Calculated properties

self-trapped holes (a peroxide at charge +2) in amorphous In-Ga-Zn oxide (In:Ga:Zn = 1:4:1), n-type limit (EF at the CBM), versus the ideal film by DD-PBE0 (remark: a learned potential made the glass; not checked against measurements, and a related check on crystals missed) -> SD over sites of ΔHf at EF = EV, q = +2 0.46 eV
self-trapped holes (a peroxide at charge +2) in amorphous In-Ga-Zn oxide (In:Ga:Zn = 2:3:1), n-type limit (EF at the CBM), versus the ideal film by HSE06 (relaxed in HSE06) (remark: a learned potential made the glass; not checked against measurements, and a related check on crystals missed) -> SD over sites of ΔHf at EF = EV, q = +2 0.50 eV